When pentakis(dimethylamido)tantalum adsorbed on a full inhibitor layer of butanethiol (bound by BuSH → C4H9* + S* + ½ H2; 2.7 per nm²) on bare W(110) surface (supercell area of 1.48 nm²) is calculated with r²SCAN+rVV10 (remark: not checked against measurements), the molecular E<sub>ads</sub>, negative for exothermic adsorption is -0.96 eV.

When RuO4 adsorbed on a full inhibitor layer of octylphosphonic acid (bound by OctPO3H2 + OH* → PC8H18O3* + H2O; 0.7 per nm²) on methylated amorphous SiO2 (a model of SiOCH), with 2.8 Si-CH3 and 1.4 OH per nm² (1.45 nm² cell) is calculated with HSE06-D3(BJ)//r²SCAN+rVV10 (remark: not checked against measurements; one patch of a glass that a learned potential made; the slab may have a lower form), the molecular E<sub>ads</sub>, negative for exothermic adsorption is -0.49 eV.

We ran rev-vdW-DF2//r²SCAN+rVV10 on tris(dimethylamino)(methyl)silane adsorbed on bare Mo(110) surface (supercell area of 1.12 nm²) (remark: this method missed its lab check on desorption) and found that its molecular E<sub>ads</sub>, negative for exothermic adsorption is -1.45 eV.

We ran optB88-vdW//r²SCAN+rVV10 on tricarbonyl(2,3-dimethylbutadiene)ruthenium adsorbed on a full inhibitor layer of butanal (bound by butanal → C4H7O* + ½ H2; 5.6 per nm²), less one molecule per cell, on bare TiN(100) (1.78 nm² cell) (remark: not checked against measurements; its electronic state is in doubt) and found that its molecular E<sub>ads</sub>, negative for exothermic adsorption is -0.80 eV.